{"formula": "CdCaCl₄", "case": "2D sheet, uniaxial strain of -3% in the sheet plane, transverse to the shortest primitive vector", "xc": "r²SCAN", "electron affinity [eV]": 3.73}
{"formula": "ordered W₀.₅Mo₀.₅Te₂", "case": "2D sheet", "xc": "HSE", "electron affinity [eV]": 3.38}
{"formula": "Ga₂In₂S₃Te", "case": "2D sheet", "xc": "HSE", "electron affinity [eV]": 4.08}
{"formula": "WMoS3Se", "case": "sheet, +1.6% uniaxial strain in its plane, at right angles to a shortest lattice vector, other dimensions held", "xc": "DFT-LDA", "remark": "doubtful", "electron affinity [eV]": 4.61}